Computed values

IrSc₂Mg (Fm3̄m), hafnium substituting for scandium, on 1 of 16 sublattice sites | DFT-LDA | density of states N(E) averaged over approximately EF ± 0.4 eV 0.672 states/eV per atom
CsICl₆ (R3̄m), (112̄0) surface plane, 15.0 Å thick layer | PET-OMat-S (machine-learned potential) | specific surface energy 0.02 J m-2
Pd3Te2 (Cmcm), (110) surface, 14.8 Å film | r²SCAN+SOC | vacuum work function 4.73 eV
RuRhTe4 (P21/c) | DFT-LDA | density of states N(E) averaged over approximately EF ± 0.4 eV 0.525 states/eV per atom